| compound | space group | case | theory | bond length H-C (at the defect) [Å] |
|---|---|---|---|---|
| C | Fd-3m | (Mg_C + H_i) complex, charge +1, Cs but nearly C3v symmetry | HSE06 at r2SCAN's lattice | 1.016 |
| 4H-SiC | - | (V_Si + H_i) complex, 4H polytype, charge -2, C1 but nearly Cs symmetry | RPBE at r2SCAN's lattice | 1.105 |
| monoclinic HfO2 | - | (C_O + H_i) complex, charge +1, at a 3-fold site of O, C1 symmetry | PBEsol at r2SCAN's lattice | 1.102 |
| monoclinic ZrO2 | P21/c | C on O's site next to interstitial H, charge +1, at a 3-fold site of O, C1 symmetry | RPBE at r2SCAN's lattice | 1.094 |